Simulation summary

compound	symmetry	theory	bulk modulus K [GPa]
rhombohedral CaGeSe2	R-3m	r2SCAN+rVV10	58
orthorhombic LiV2N3	Cmcm	r2SCAN	118
MnPt8	I4/mmm	r2SCAN	251
tetragonal InGe2Bi	I-42d	r2SCAN+rVV10	49
triclinic Y16TiMo15O48	P-1	r2SCAN+U	186
cubic Pd7Ge	Fm-3m	r2SCAN	182
triclinic AlVO4 (aluminum orthovanadate)	P-1	r2SCAN+U	122
CdSc2S4 thiospinel	-	r2SCAN+rVV10	79
trigonal MgGeTeO6	P-31c	r2SCAN	138
cubic La3HgN	Pm-3m	r2SCAN	70
Sc3AlB	Pm-3m	r2SCAN	83
cubic Zr3Ru4In	Im-3m	r2SCAN	194